Calculated properties

With HSEsol, we obtain for a substitutional germanium impurity at the copper site (GeCu) in Pt2CuAl (space group No. 123) (substituted fraction x = 1/8) a density of states within about 0.4 eV of the Fermi level of 0.174 states/eV per atom. With r2SCAN+SOC, we obtain for the (010) surface of Hf5Ga (space group Cmmm) (13.1 Å film) (remark: doubtful: it includes the strain energy of another functional's geometry) a surface energy of 2.09 J/m². Calculations on Ta2V4RhNi (space group Pm) with DFT (PBEsol) yield a density of states within about 0.4 eV of the Fermi level of 1.061 states/eV per atom, a shear modulus (Hill average) of 102.0 GPa, a Young's modulus (Hill average) of 265.6 GPa, a highest zone-centre vibration of the computed cell of 348.9 cm⁻¹, an energy of mixing from V6RhNi and Ta6RhNi in the Pm-3 structure of 33.46 meV/atom and a Poisson's ratio (Hill average) of 0.303. With BEEF-vdW, we obtain for a substitutional phosphorus impurity at the selenium site (PSe) in Ag2Bi2O2SSe (space group No. 99) (substituted fraction x = 1/4) (remark: doubtful: the moment doesn't fit the electron count, so bands are partly filled on this k-mesh) a net spin moment of the cell of 0.629 μB and a largest spin moment on one atom of 0.132 μB. Calculations on a substitutional indium impurity at the aluminum site (InAl) (next to 4 As) in ordered Ga0.25Al0.75P0.5As0.5 (space group No. 115) (substituted fraction x = 1/12) with r2SCAN meta-GGA yield a substitution energy of 0.68 eV. With HSE06 hybrid DFT, we obtain for Br substituting for Te in AgInTe2 (space group I-42d) (1 in 16) (remark: doubtful: it includes the strain energy of another functional's geometry) a substitution energy of 0.65 eV. Calculations on a neutral Au-on-Sc antisite (site 3 of 3) in Sc5Co2Au (space group Fmmm) (32-atom cell) with GAM yield a density of states within about 0.4 eV of the Fermi level of 1.039 states/eV per atom. With HSE06 hybrid DFT, we obtain for Se substituting for Si (site 1 of 2) in SiO2 (space group Ibam) (1 in 12) a theoretical widest gap near the Fermi level of 5.010 eV and a theoretical gap between filled and empty levels of 5.010 eV. Measurements on undoped SiO2 (phase not stated) find a band gap of 9.0 eV (indirect).